compound & system & theory & remark & ⁶⁷Zn quadrupolar coupling constant C_Q [MHz] \\
\hline
amorphous InGaZnO4 of low density (5.24 g/cm³) & Zn atom (bonded to 4 O; 3.51 Å from the defect) at interstitial H (charge -1; as H on metal; nearest metals Ga at 1.6 Å, Ga at 1.8 Å, Ga at 2.6 Å, Zn at 2.7 Å and Zn at 3.4 Å) & LAK on r2SCAN geometries & such values missed their lab check; a learned potential made the glass; usually not the lowest form at this charge & -24.0 \\